MgAuGa (space group F-43m) was studied in DFT-HSE06 (remark: without LO-TO splitting), where its maximum zone-center phonon frequency (no LO-TO splitting) equals 234 cm-1.
Within DFT-HSE06, MgY3C (space group Pm-3m, cubic) (under uniaxial strain of +2% in the [110] direction) is found to have a lowest zone-centre optic mode frequency (negative when imaginary) of 98.86 cm-1.
Within DD-r²SCANH, LN-type ZnTiO3 (biaxially strained by +1.5% in the (0001) plane) is found to have a calculated direct gap E_g,dir of 5.062 eV. Experimentally, unstrained ZnTiO3 (R-3) has a band gap of 3.06 eV.
YAlCO (space group P63mc) was studied in DFT-r2SCAN, where its electron band mass equals 0.49 m0.